DFT results

Crystal	Case	Theory	Remark	Result
a-InGaZnO (In:Ga:Zn = 2:1:2)	Zn atom (bonded to 4 O; 3.76 Å from the defect) at an O vacancy (charge 0; the missing O was bonded to 2 Ga and 1 Zn; nearest metals Ga at 1.4 Å, Ga at 1.7 Å, Zn at 2.0 Å, Zn at 3.0 Å and In at 3.2 Å)	r²SCAN	such values missed their lab check; a learned potential made the glass	⁶⁷Zn NQCC (C_Q) -21.5 MHz; η (EFG) 0.67
a-InGaZnO (In:Ga:Zn = 1:3:6)	Zn atom (neighbours O at 1.94, 1.97, 1.99 and 2.02 Å; nearest metal Ga at 2.86 Å; 2.21 Å from the defect) at interstitial H (charge +1; as a hydroxyl; nearest metals Zn at 2.2 Å, Zn at 2.4 Å, Zn at 2.4 Å, Ga at 2.6 Å and Zn at 2.8 Å)	r²SCAN	such values missed their lab check; a learned potential made the glass; includes a lasting rearrangement of the glass	⁶⁷Zn NQCC (C_Q) 16.0 MHz; η (EFG) 0.76
InGaZnO4 in the amorphous phase	Zn atom (bonded to 5 O at 1.99 to 2.21 Å), sample 5, generated by quenching, no defect introduced	r²SCAN	such values missed their lab check; a learned potential made the glass	⁶⁷Zn NQCC (C_Q) 19.3 MHz; η (EFG) 0.25
a-InGaZnO (In:Ga:Zn = 5:1:3)	Zn atom (bonded to 4 O; 2.90 Å from the defect) at an O vacancy (charge +2; the missing O was bonded to 3 In; nearest metals In at 2.3 Å, In at 2.6 Å, In at 2.6 Å, Zn at 2.9 Å and In at 2.9 Å)	HSE06 on r²SCAN geometries	such values missed their lab check; a learned potential made the glass	⁶⁷Zn NQCC (C_Q) 42.0 MHz